With DFT (r2SCAN), we obtain for BaCd<sub>3</sub>Te<sub>4</sub> (P4/mmm, no. 123) (on the lattice of BaCa3Te4) an electronic density of states near the Fermi level (within about 0.2 eV) of 0.407 states/eV per atom.
With DFT (r2SCAN), we obtain for La<sub>2</sub>NiAg (P4/mmm, no. 123) a ΔH<sub>f</sub> of -0.22 eV/atom.
Calculations on ScNiCuZn (F-43m, no. 216) with PET-OMat-S (machine-learned potential) yield a V/N of 14.3 Å³/atom.
With Stillinger-Weber (force field), we obtain for Hg<sub>2</sub>STe (P3m1, no. 156) a V/N of 29.0 Å³/atom.
Calculations on PbCd<sub>4</sub>Se<sub>5</sub> (Imm2, no. 44) with DFT (LDA) yield a ΔH<sub>f</sub> of -0.45 eV/atom.
Calculations on Ti<sub>2</sub>Nb<sub>3</sub> (R-3m, no. 166) (on the lattice of Ti2W3) with DFT (PBEsol) yield a ρλ along the c-axis of 8.254 10⁻¹⁶ Ω m².
Calculations on CdZnSi<sub>2</sub>As<sub>4</sub> (I-4, no. 82) (+2% biaxial strain in the (100) plane) with PBE0 yield a V/N of 23.2 Å³/atom.
Calculations on CdZn<sub>2</sub>STe<sub>2</sub> (Imm2, no. 44) with evGW0@r2SCAN yield a computed band gap of 1.86 eV.
With HISS, we obtain for Ni3In (P63/mmc) (-1.6% uniaxial strain along [1-100]) (remark: doubtful: the cell isn't fully relaxed) an electronic density of states near the Fermi level (within about 0.2 eV) of 0.249 states/eV per atom, a spin polarisation of the electronic states near the Fermi level of -6.20 %, a largest atomic spin magnetic moment of 1.001 μ_B, a ΔE vs. the undeformed cell of -2.987 meV atom⁻¹ and a longitudinal stress in uniaxial tension (+) or compression (−) of 2.676 GPa.
Calculations on Zr2S2SeTe (P3m1) with rev-vdW-DF2 yield a ΔH<sub>f</sub> of -1.48 eV/atom.
Calculations on SrB2Te4 (Cccm) with PET-OMAD-S+D3(BJ) (machine-learned potential) (remark: without LO-TO splitting) yield a highest-frequency Γ mode without LO–TO splitting of 646 cm-1.
With WC, we obtain for Al<sub>2</sub>SbAs (P4/mmm, no. 123) (+2.4% uniaxial strain along [110]) (remark: without LO-TO splitting) a highest-frequency Γ mode without LO–TO splitting of 279 cm-1.
With DFT (PBEsol), we obtain for cesium lithium sulfate (F-43m, no. 216) a ν (Hill average) of 0.296, a polycrystalline longitudinal sound velocity of 4.489 km/s, an aggregate shear-wave velocity V<sub>S</sub> of 2.416 km/s and a Debye temperature Θ<sub>D</sub> from the average sound velocity of 312.8 K.
Calculations on Ti<sub>5</sub>MoSb<sub>2</sub> (P-4m2, no. 115) with DFT (r2SCAN) (remark: doubtful) yield a bulk resistivity at room temperature of 138.1 μΩ-cm.
With PET-OMAD-S (machine-learned potential), we obtain for CaPdZnGa (R3m, no. 160) an elastic modulus C<sub>44</sub> of 19.23 GPa, a ν (Hill average) of 0.310, a polycrystalline longitudinal sound velocity of 3.931 km/s, an aggregate shear-wave velocity V<sub>S</sub> of 2.061 km/s and a Debye temperature Θ<sub>D</sub> from the average sound velocity of 252.5 K.
With WC, we obtain for TaAuAl (P-62m, no. 189) an electronic density of states near the Fermi level (within about 0.2 eV) of 0.667 states/eV per atom.